Crystal	Symmetry	measured	Functional	Result
InAsTe3	Cm, #8	-	r2SCAN+rVV10	calculated band gap 0.2 eV
CdC4HO4N3·2H2O	P21/c, #14	-	r2SCAN+rVV10	density 2.61 g/cm³; energy above competing phases 127 meV/atom; cohesive energy 4.76 eV/atom
Mg4ZrN4	P-1, #2	-	hybrid DFT (HSE06)	volume 13 Å³ per atom
Sr2Si5N8	Pmn21, #31	optical gap = 4.4 eV (approximate, reflection spectrum)	hybrid DFT (HSE06)	calculated band gap 4.5 eV